Calculated properties

## α-quartz SiO2 in P3221, interstitial Pt
HSE06 results
remark: a lower state may be missing; this method missed its lab check on levels
zero phonon line (electron capture at charge +1): 4.23 eV
relaxation energy (electron capture at charge +1): 1.50 eV
mean phonon energy (electron capture at charge +1): 64 meV
classical barrier to nonradiative capture (electron capture at charge +1): 1.25 eV
emission peak if radiative (electron capture at charge +1): 2.74 eV
emission width at 300 K (electron capture at charge +1): 0.79 eV

## bixbyite indium oxide, indium–oxygen divacancy (V_In–V_O), charge 0, spin 1/2, on the In site with 6 O at a mean 2.19 Å, about C1 symmetry, nucleus: O with 3 In at 2.11 to 2.13 Å, 2.99 Å from the atom with the most spin
PBEsol on HSE06 geometries results
remark: this charge is never the stable one
isotropic ¹⁷O hyperfine coupling a: -5.00 MHz
axial ¹⁷O hyperfine coupling b (A∥ = a + 2b): -12.3 MHz
quadrupole coupling eQVzz/h of ¹⁷O: 2.92 MHz
net spin on the atom (in its Voronoi cell): 0.080 electrons

## Pd2Si in P-62m, free-standing 1.12 nm thick (10-10) film, 14 atomic layers, both faces Pd-terminated and cut 0.34 Å above the next Si layer, 300 K, current along [0001]
r2SCAN results
remark: not checked against measurements
ballistic conductance per width (Fermi level shifted by -0.2 eV): 5.41 G₀/nm
ballistic conductance per width (Fermi level shifted by -0.1 eV): 4.46 G₀/nm
ballistic conductance per width (Fermi level shifted by +0.1 eV): 5.88 G₀/nm
ballistic conductance per width (Fermi level shifted by +0.2 eV): 5.71 G₀/nm

## regular Hf-O bond near the a-HfO₂/a-In₂O₃ interface, 2.0 Å into the amorphous HfO2 from interface 1, total charge 0, reaction: Hf-O + H2 → Hf-H + H-O
HISS results
remark: one path at one site in one model; an end point may not be fully relaxed; more than one step, with one saddle converged; not checked against measurements
forward barrier: 1.09 eV

## gas-phase dissociative electron attachment e⁻ + B(SiMe3)Cl2 → BCl2⁻ + SiMe3
B2GP-PLYP-D3(BJ)//ωB97X-D3(BJ) results
remark: not checked against measurements
thermochemical threshold energy at 0 K: 2.58 eV

## monoclinic hafnium oxide in #14, Mg-H pair (Mg_Hf–Hᵢ), charge 0, spin 1/2, about C1 symmetry, nucleus: Mg with 6 O at 2.04 to 2.31 Å and 1 H at 2.09 Å, part of the defect, 2.56 Å from the atom with the most spin
r2SCAN on HSE06 geometries results
remark: this charge is never the stable one; the isotropic part lacks core polarization
isotropic ²⁵Mg hyperfine coupling a: 1.75 MHz
axial ²⁵Mg hyperfine coupling b (A∥ = a + 2b): -0.21 MHz

## dipolar dissociation (DD) channel e⁻ + SiCl₂(PH₃) → Cl⁻ + [SiCl(PH₃)]⁺ + e⁻ (gas phase)
PBE0-D3(BJ)//ωB97X-D3(BJ) results
remark: not checked against measurements
thermochemical threshold energy at 0 K: 7.28 eV

## gaseous BH3(OMe2), name: (dimethyl ether)trihydridoboron
ωB97M-V//ωB97X-D3(BJ) results
remark: not checked against measurements; the ion is at best metastable; a dipole-bound anion wouldn't show in this basis
adiabatic electron affinity (the anion is in loosely held pieces): -0.53 eV

## an extra Ge atom in hydrogenated amorphous silicon carbonitride (SiCN:H) with 39% H, charge +1, mean over cells' lowest sites
r2SCAN results
remark: the glass is a bond-switching model
Bader charge of Ge: 0.71 e
net spin moment: 1 μB

## bare Si(100)-p(2×2) surface with asymmetric dimers, recoil ejection of Si from the surface, kick 25° from the outward normal at a random open azimuth to the Si atom, which has 3 Si-Si bonds to the surface and is outermost, 1.18 nm² cell at 0 K
r2SCAN+rVV10 on r2SCAN geometries results
remark: the same calculation in r2SCAN missed its lab check on differences between elements' cohesive energies
frozen-atom removal energy (to take neutral Si far away with every atom frozen): 6.47 eV

## otherwise clean AlN(101̄0) surface, reaction H* + H* → H2(g) (recombinative desorption) at two top atoms that surface each other across a trough (Al-H and N-H), 1.23 nm² slab cell
RPBE//r2SCAN+rVV10 results
remark: r2SCAN+rVV10 missed its lab check on barriers
activation barrier: 1.11 eV
reverse barrier (from the adsorbed products): 0.05 eV
overall barrier (largest rise from any state to a later one, desorption included): 1.11 eV

## SiClI₃* → SiI₃* + Cl* on the Si/Ti-terminated C54-TiSi₂(131) surface (lattice parameters a < b < c)
RPBE//rev-vdW-DF2 results
remark: it probably has a faster way to split; only an estimate, as no saddle converged; a reactant or product has no intact minimum
energy of the transition state relative to the gas-phase reactant: -0.81 eV